Simulation summary

Task: estimate the OFR2 result for trigonal VW<sub>3</sub>C<sub>2</sub>N<sub>2</sub> (No. 156).
Answer: electronic density of states near the Fermi level (within about 0.2 eV) 0.270 states/eV per atom

Q: What does GGA-PBEsol give for trigonal MgHgBeS<sub>3</sub> (No. 156)?
A: The ΔH<sub>f</sub> is -0.78 eV per atom.

Task: estimate the DFT-LDA result for tetragonal Zr<sub>5</sub>Mn<sub>4</sub>Ru (No. 123).
Answer: largest atomic spin magnetic moment 0.701 Bohr magnetons

Q: What does vdW-DF2 give for monoclinic Zr<sub>8</sub>Ir<sub>5</sub>RhPd<sub>2</sub> (No. 8) (remark: doubtful: it includes the strain energy of another functional's geometry)?
A: The ΔH<sub>f</sub> is -0.81 eV per atom.

Q: What does PET-OMAD-S (machine-learned potential) give for monoclinic MgHg<sub>2</sub>Zn<sub>3</sub>Se<sub>6</sub> (No. 8)?
A: The bulk elastic modulus is 54 GPa.

Q: What does EAM (force field) give for cubic CoPt<sub>7</sub> (No. 225)?
A: The lowest zone-center optical phonon frequency (negative if imaginary) is 70.05 cm⁻¹.

Q: What does GGA-PBEsol give for tetragonal Sc<sub>2</sub>MnCdC (No. 123) (remark: not the ground state; doubtful)?
A: The ΔH<sub>f</sub> is -0.39 eV per atom.

Q: What does r²SCAN give for cubic LiNbFeSn (No. 216) (+1% isotropic strain within the (001) plane)?
A: The volume is 14.5 A^3/atom.

Q: What does BLYP give for tetragonal Sr<sub>2</sub>CaSnO (No. 123)?
A: The volume is 27.1 A^3/atom.

Q: What does PET-OMat-S (machine-learned potential) give for ScSi2 (P6/mmm)?
A: The energy relative to the Cmcm phase is 152.0 meV atom⁻¹.

Task: estimate the AM05 result for monoclinic KO<sub>2</sub>I (No. 15).
Answer: electron effective mass 0.96 m_e

Q: What does OFR2 give for monoclinic Rh<sub>3</sub>PtCu<sub>4</sub> (No. 10) (at 12 GPa)?
A: The electronic density of states near the Fermi level (within about 0.2 eV) is 0.849 states/eV per atom.

Task: estimate the LC-ωPBE result for trigonal SrVAsO<sub>6</sub> (No. 149).
Answer: calculated E<sub>g</sub>^dir 8.668 eV

Task: estimate the r²SCAN result for TiWO5 (Amm2) (-3% biaxial strain in the (010) plane).
Answer: a-axis length 3.649 Å, cell length b 3.864 Å, c-axis lattice parameter 12.34 Å, mass density 5.950 g/cm3, mean distance to the closest neighbouring atom 1.861 Å and minimum distance from Ti to its nearest neighbors 1.831 Å

Q: What does r²SCAN give for trigonal ScZrTaO<sub>6</sub> (No. 163)?
A: The electron effective mass is 1.36 m_e.

Task: estimate the GGA-PBEsol result for Ta4Fe5Ge (P4/mmm).
Answer: calculated electronic band gap 0.00 eV

Task: estimate the PET-OMat-S+D3(BJ) (machine-learned potential) result for tetragonal In<sub>3</sub>GaN<sub>4</sub> (No. 121).
Answer: bulk elastic modulus 136 GPa

Task: estimate the SG4 result for W2Co2NiRh (C2) (+1.6% biaxial strain in the (001) plane).
Answer: calculated electronic band gap 0.00 eV

Task: estimate the GGA-PBEsol result for Ba2AgAl2O6 (C2/m).
Answer: ΔH<sub>f</sub> -2.43 eV per atom

Task: estimate the SOGGA result for triclinic CrPtF<sub>6</sub> (No. 2) (ferromagnetic order).
Answer: largest atomic spin magnetic moment 2.542 Bohr magnetons

Q: What does HSE give for rhombohedral Sc<sub>2</sub>BiS (No. 166) (remark: without LO-TO splitting)?
A: The highest-frequency Γ mode without LO–TO splitting is 298 cm⁻¹.

Task: estimate the mTASK result for triclinic TeSe<sub>3</sub>O (No. 1) (under uniaxial strain of +4.5% in the [010] direction, other dimensions fixed).
Answer: orientationally averaged effective hole mass (harmonic average) 0.908 m_e

Task: estimate the HSE result for Zr6NiBi2 (P-62m).
Answer: calculated electronic band gap 0.00 eV

Task: estimate the r²SCAN result for trigonal SnGe<sub>2</sub>STe<sub>2</sub> (No. 164).
Answer: electronic density of states near the Fermi level (within about 0.2 eV) 0.034 states/eV per atom

Q: What does HISS give for tetragonal NbRu<sub>4</sub>Al<sub>3</sub> (No. 123)?
A: The bulk elastic modulus is 252 GPa.

Q: What does PBEsol+DMFT give for MnFeSi2 (Fm-3m)?
A: The calculated electronic band gap is 0.00 eV.

Q: What does HSE give for monoclinic Ag<sub>4</sub>Cd<sub>2</sub>SiGeS<sub>8</sub> (No. 6) ((001)-plane biaxial strain: +2%, cell clamped out of plane)?
A: The mean distance to the closest neighbouring atom is 2.335 Å, the minimum distance from Si to its nearest neighbors is 2.137 Å and the longest Si–neighbour distance in the first coordination sphere is 2.156 Å.

Task: estimate the SevenNet-0 (machine-learned potential) result for Fe3Pd3Pt2 (Pmmm).
Answer: lowest zone-center optical phonon frequency (negative if imaginary) -60.44 cm⁻¹

Q: What does r2SCAN+rVV10 give for triclinic PdO<sub>2</sub>F<sub>5</sub> (No. 1) (at 1.5 GPa)?
A: The electronic density of states near the Fermi level (within about 0.2 eV) is 0.680 states/eV per atom.

Task: estimate the PET-MAD-S 1.6 (machine-learned potential) result for cubic perovskite BaNbO3 (Pm-3m) (+1% biaxial strain in the (111) plane, other dimensions held).
Answer: strain energy per atom 3.255 meV atom⁻¹ and avg. in-plane stress (+ = tension) 3.719 GPa

Task: estimate the r2SCAN+rVV10 result for monoclinic Ti<sub>2</sub>ZrMoSe<sub>8</sub> (No. 12) (+1.5% isotropic strain within the (100) plane).
Answer: a-axis length 12.15 Å, cell length b 7.268 Å, c-axis lattice parameter 6.293 Å, mass density 5.468 g/cm3, mean distance to the closest neighbouring atom 2.578 Å and minimum distance from Se to its nearest neighbors 2.551 Å

Q: What does rVV10 give for monoclinic C<sub>28</sub>H<sub>20</sub>N<sub>2</sub>O<sub>4</sub> (No. 15) (at 3 GPa) (remark: without LO-TO splitting)?
A: The highest-frequency Γ mode without LO–TO splitting is 3206 cm⁻¹.